Er3NiAl3Ge2 [P-62m]
functional: r2SCAN
Er 5d projected DOS at the Fermi level (states/eV per Er atom): 0.53
Ni 3d projected DOS at the Fermi level (states/eV per Ni atom): 0.67
Al 3p projected DOS at the Fermi level (states/eV per Al atom): 0.24
Ge 4s projected DOS at the Fermi level (states/eV per Ge atom): 0.032
Ge 4p projected DOS at the Fermi level (states/eV per Ge atom): 0.18

YScPdZn [P4mm]
functional: r2SCAN
Y 4d projected DOS at the Fermi level (states/eV per Y atom): 0.78
Sc 3d projected DOS at the Fermi level (states/eV per Sc atom): 0.78
Pd 4d projected DOS at the Fermi level (states/eV per Pd atom): 0.15
Zn 3d projected DOS at the Fermi level (states/eV per Zn atom): 0.014

Ti2CuZn3 [Fmmm]
functional: r2SCAN
Ti 3d projected DOS at the Fermi level (states/eV per Ti atom): 0.91
Cu 3d projected DOS at the Fermi level (states/eV per Cu atom): 0.095
Zn 3d projected DOS at the Fermi level (states/eV per Zn atom): 0.013

InSn4 [Cmmm]
functional: r2SCAN
In 5s projected DOS at the Fermi level (states/eV per In atom): 0.075
In 5p projected DOS at the Fermi level (states/eV per In atom): 0.42
Sn 5s projected DOS at the Fermi level (states/eV per Sn atom): 0.076
Sn 5p projected DOS at the Fermi level (states/eV per Sn atom): 0.38

Y2SiP [Cmcm]
functional: r2SCAN
Y 4d projected DOS at the Fermi level (states/eV per Y atom): 0.43
Si 3p projected DOS at the Fermi level (states/eV per Si atom): 0.17
P 3p projected DOS at the Fermi level (states/eV per P atom): 0.049

CdFeTeO6 [P42nm]
functional: r2SCAN+U
Cd 4d projected DOS at the Fermi level (states/eV per Cd atom): 0.091
Fe 3d projected DOS at the Fermi level (states/eV per Fe atom): 0.12
Te 5s projected DOS at the Fermi level (states/eV per Te atom): 0.00
Te 5p projected DOS at the Fermi level (states/eV per Te atom): 0.008
O 2p projected DOS at the Fermi level (states/eV per O atom): 0.36

Sr3Si5 [Fdd2]
functional: r2SCAN
Sr 4d projected DOS at the Fermi level (states/eV per Sr atom): 0.15
Si 3p projected DOS at the Fermi level (states/eV per Si atom): 0.18

NaCl-type lutetium bismuthide
functional: r2SCAN+rVV10
Lu 5d projected DOS at the Fermi level (states/eV per Lu atom): 0.15
Lu 4f projected DOS at the Fermi level (states/eV per Lu atom): 0.001
Bi 6s projected DOS at the Fermi level (states/eV per Bi atom): 0.001
Bi 6p projected DOS at the Fermi level (states/eV per Bi atom): 0.075

BaLa14Y [Amm2]
functional: r2SCAN
Ba 5d projected DOS at the Fermi level (states/eV per Ba atom): 0.70
La 5d projected DOS at the Fermi level (states/eV per La atom): 0.80
La 4f projected DOS at the Fermi level (states/eV per La atom): 0.094
Y 4d projected DOS at the Fermi level (states/eV per Y atom): 0.87

La2RhGa8 [P4/mmm]
functional: r2SCAN
La 5d projected DOS at the Fermi level (states/eV per La atom): 0.41
La 4f projected DOS at the Fermi level (states/eV per La atom): 0.11
Rh 4d projected DOS at the Fermi level (states/eV per Rh atom): 0.30
Ga 4s projected DOS at the Fermi level (states/eV per Ga atom): 0.056
Ga 4p projected DOS at the Fermi level (states/eV per Ga atom): 0.24

TiNbO4 [Cmmm]
functional: r2SCAN+U
Ti 3d projected DOS at the Fermi level (states/eV per Ti atom): 0.53
Nb 4d projected DOS at the Fermi level (states/eV per Nb atom): 0.72
O 2p projected DOS at the Fermi level (states/eV per O atom): 0.056

EuHg [Pm-3m]
functional: r2SCAN
Eu 5d projected DOS at the Fermi level (states/eV per Eu atom): 0.58
Eu 4f projected DOS at the Fermi level (states/eV per Eu atom): 0.42
Hg 5d projected DOS at the Fermi level (states/eV per Hg atom): 0.015